DFT results

Nb2NiSi2 (Immm) was studied in r²SCAN, where its r2SCAN λ⟨ω²⟩ with spin-orbit correction where applied equals 129 meV² and its ω_log equals 23.2 meV.
barium aluminate (#173) was studied in r²SCAN, where its density equals 4.07 g/cm³, its energy relative to competing phases equals -22 meV per atom and its energy of cohesion equals 6.27 eV atom⁻¹.
potassium tellurite (#147) was studied in G0W0@r²SCAN, before the exciton, where its one-shot GW bandgap before subtracting the exciton binding energy equals 6.21 eV.
Within r²SCAN, C2DyMo (#62) is found to have a G-modulus of 114 GPa and a modulus of elasticity of 289 GPa.
Within HSE06+D3, BaSn2P2 (R-3m) (remark: without scattering by electrons) is found to have an a-axis lattice thermal conductivity at 300 K (BTE, HSE06) of 10.22 W/m-K, a HSE06-BTE κl ∥ b at 300 K of 10.22 W/m-K, a κL,c (300 K, BTE, HSE06) of 8.22 W/m-K, a HSE06 BTE lattice thermal conductivity κL in the best-conducting direction at 300 K of 10.22 W/m-K and an average lattice thermal conductivity without isotope scattering at 300 K from the Boltzmann transport equation using HSE06 of 10.37 W/m-K.
ordered ZnSiSb0.5As1.5 (#5) was studied in AMSET without the carriers' screening of phonons (r²SCAN's bands fitted to HSE06's, with spin-orbit coupling), where its n-type carrier mobility at 300 K computed with AMSET equals 1754 cm²/(V s), its n-type PF_max at 300 K calculated with AMSET equals 11.9 μW/(cm K²), its AMSET-predicted Seebeck coefficient α at 300 K for 10¹⁹ cm⁻³ electron doping equals -126 μV/K, its peak dimensionless figure of merit for electron carriers at 300 K with an assumed phonon thermal conductivity κph equals 0.27, its μe (AMSET, 300 K, second-best axis) equals 1925 cm²/(V s) and its intrinsic electron–polar-phonon scattering rate at 300 K equals 5.1 per ps.
Ba10Ge7O3 (#187) was studied in r²SCAN+rVV10, where its intermediate-to-maximum principal plasma frequency ratio equals 0.67, its solar absorptance of a flat surface equals 66 %, its luminous transmittance in daylight (200 nm film) equals 0.00 %, its plasmonic quality factor −ε1/ε2 at 555 nm equals 0.00, its 555 nm reflectivity equals 34 % and its difference in reflectivity between polarization directions at a wavelength of 555 nm equals 7 points.
Ruddlesden-Popper Ba2S4Zr was studied in an optimally tuned hybrid with spin-orbit coupling, where its calculated energy band gap equals 1.8 eV.
AuNbPd6 (#123) was studied in r²SCAN, where its density equals 12.49 g/cm³, its energy relative to competing phases equals -21 meV per atom, its energy of cohesion equals 4.64 eV atom⁻¹ and its density of states at the Fermi level equals 0.49 per eV per atom.
Within r²SCAN+rVV10, AsTe3Zr3 (#11) is found to have a density of 6.69 g/cm³, an energy relative to competing phases of 16 meV per atom, an energy of cohesion of 5.22 eV atom⁻¹ and a density of states at the Fermi level of 0.46 per eV per atom.
Within r²SCAN, GePt2 (001) (#139) is found to have a surface formation energy of 1.2 J m⁻².
Cl4FeMn (#166) was studied in HSE06, on the structure from r²SCAN+U+rVV10, where its high-frequency dielectric constant (HSE06) equals 3.25.
Within PBEsol, with the gap widened to HSE06's, barium zincate (#152) is found to have a high-frequency dielectric constant with the band gap corrected to the HSE06 value of 3.7 and a static permittivity εs (HSE06-corrected band gap) of 15.5.
Within r²SCAN+U, BiGaMnO5 (110) (#55) is found to have a surface formation energy of 1.1 J m⁻².
Within r²SCAN, Ga2Ni3Zr (#194) is found to have a lowest Drude plasma frequency in any crystal direction of 2.05 eV, a maximum directional plasma frequency ωp,max of 4.13 eV, an ωp,a of 4.13 eV, an intraband plasma frequency for b-axis polarisation of 4.13 eV, an unscreened plasma frequency along c of 2.05 eV and a square root of the Fermi-surface average of v_F² of 3.57 10⁵ m/s.
Within HSE, ytterbium(II) bromide (#60) is found to have a calculated minimum direct energy gap of 3.14 eV.